crystal & symmetry & system & theory & calculated band gap [eV] \\
\hline
ordered Mg$_{0.6}$Zn$_{0.4}$(100) surface & Immm & slab thickness = 8.8 Å & PBEsol & 0.00 \\
MgHf2Zr & P4mm & (110) surface, 6.6 Å film & HSE06 & 0.00 \\
ZrNi$_{2}$Al$_{5}$ intermetallic & I4/mmm & (100) face, slab thickness = 10.0 Å & r2SCAN+SOC & 0.00 \\
VPd intermetallic & P4/mmm & (110) face, slab thickness = 7.5 Å & PBEsol & 0.00 \\